Q: What does HSE06 give for the sodium lithium copper fluoride NaLiCuF4 (Imma)?
A: The calculated band gap is 4.18 eV.

Q: What does HSE06 give for Na1 Nb1 O6 Ra1 Ti1 (F-43m)?
A: The calculated band gap is 3.02 eV.

Task: estimate the HSE06 result for SnF4 (Cmmm).
Answer: calculated band gap 5.76 eV

Q: What does HSE06 give for the zinc manganese iron oxide ZnMnFe4O8 (F-43m)?
A: The calculated band gap is 1.95 eV.

Task: estimate the HSE06 result for copper(II) chromate (CuCrO4) (Imma).
Answer: calculated band gap 2.98 eV

Task: estimate the HSE06 result for Mo1 Na1 O5 P1 (C2/c).
Answer: calculated band gap 0.83 eV

Task: estimate the r2SCAN+U result for the lithium iron aluminum oxide Li2FeAlO4 (Pc).
Answer: calculated band gap 3.62 eV

Q: What does r2SCAN+rVV10 give for Sr2InBi4 (P-4m2)?
A: The calculated band gap is 0.00 eV.

Task: estimate the r2SCAN+U result for AgCoF4 (C2/m).
Answer: calculated band gap 0.81 eV

Q: What does HSE06 give for the thorium iron hydride ThFeH6 (R-3m)?
A: The calculated band gap is 3.39 eV.

Task: estimate the HSE06 result for the lithium promethium samarium sulfide Li3Pm2SmS6 (C2/m) (remark: 4f levels left out).
Answer: calculated band gap 2.66 eV

Q: What does r2SCAN+rVV10 give for the barium palladium protactinium sulfide Ba2PdPaS5 (Cmc21)?
A: The calculated band gap is 0.00 eV.

Task: estimate the HSE06 result for H1 I1 S1 U1 (R3m).
Answer: calculated band gap 2.39 eV

Q: What does HSE06 give for K2PmDySe4 (P2/m) (remark: 4f levels left out)?
A: The calculated band gap is 2.64 eV.

Task: estimate the GW (G0W0 from r2SCAN) result for scandium(III) selenide (Sc2Se3) (Fddd).
Answer: calculated band gap 2.03 eV
In experiments on it, the band gap is 2.13 eV.

Task: estimate the r2SCAN result for the potassium magnesium hydride K3MgH5 (I4/mcm).
Answer: calculated band gap 3.82 eV